Calculations on LiMg2Au (space group Fm-3m, #225) with r2SCAN, from the optical spectrum yield a plasma frequency of the conduction electrons of 7.50 eV. Calculations on SiSb (space group P4/nmm, #129) (wavelength: 633, thickness: 10) with PBEsol, from the optical spectrum yield a plasma frequency of the conduction electrons of 8.98 eV. Calculations on trigonal BaSi2 (space group P-3m1) with r2SCAN, from the optical spectrum yield a plasma frequency of the conduction electrons of 3.45 eV. With r2SCAN, from the optical spectrum, we obtain for LuCo3B2 (space group P6/mmm) a plasma frequency of the conduction electrons of 3.51 eV.